Computed values

r2SCAN predicts that Mn2 Tm1 (P63/mmc) has an absorption of a small sphere in water (400 to 700 nm) of 19 μm²/μm³ and an absorption of a small sphere in water (700 to 1350 nm) of 5.3 μm²/μm³.